Simulation summary

HSE06 gives tetragonal MgZrHg (space group No. 129) (on the lattice of MgZrZn) a bulk modulus of 101 GPa.

HSE06+D3 predicts that orthorhombic trifluoromethyl iodide (space group No. 36) (-0.75% biaxial strain in the (010) plane) has a volume of 21.2 Å³/atom.

TM predicts that orthorhombic Sr4SSe3 (space group No. 65) has a hole mass (harmonic mean over directions) of 0.474 m_e.

SevenNet-0+D3(BJ) (machine-learned potential) predicts that orthorhombic Ga4AlAs3Sb2 (space group No. 44) has a lowest optical phonon at the zone centre (negative if imaginary) of 42.23 cm⁻¹.

GGA-PBEsol gives monoclinic La2NSF (space group No. 12) (remark: doubtful) a mean electron effective mass of 0.95 m_e.

SevenNet-l3i5+D3(BJ) (machine-learned potential) predicts that tetragonal Rb5RhSeO2 (space group No. 123) has a lowest optical phonon at the zone centre (negative if imaginary) of 10.71 cm⁻¹.

GGA-PBEsol gives Pb2SeTe (space group P3m1) a mean electron effective mass of 0.42 m_e.

r²SCAN predicts that rhombohedral Al5N2PAs2 (space group No. 160) (R3m order with 40% unlike pairs) has a lattice constant a of 3.615 Å, a lattice constant c of 44.96 Å, a density of 3.365 g/cm³ and a mean distance to the nearest neighbour of 2.123 Å.